First-principles data

lithium tantalum niobium oxide (Li<sub>2</sub>TaNbO<sub>6</sub>) (R3, rhombohedral), ordered R3 structure with 54% unlike-atom pairs by PBE (remark: doubtful: it includes the strain energy of another functional's geometry) => E − E(R3 order, 100% unlike pairs) 68.85 meV/atom